Computed values

crystal, system, theory, result
Mg_Ru defect 4.6 Å below the Ru(10-10) surface, -, rev-vdW-DF2, signed vertical distance of Mg above the clean slab's top atoms -4.59 Å; shift of Mg from its lattice site 0.00 Å; shortest Mg–Ru distance 2.69 Å; Bader net atomic charge Q(Mg) 1.50 e; maximum host-atom displacement 0.05 Å
Si-terminated MnP-type RhSi(011) with one Si atom replaced by Mg at a depth of 2.6 Å, lattice parameters b < a < c, rev-vdW-DF2, signed vertical distance of Mg above the clean slab's top atoms -2.35 Å; shift of Mg from its lattice site 0.24 Å; shortest Mg–Rh distance 2.53 Å; shortest Mg–Si distance 2.78 Å; Bader net atomic charge Q(Mg) 1.49 e; maximum host-atom displacement 0.42 Å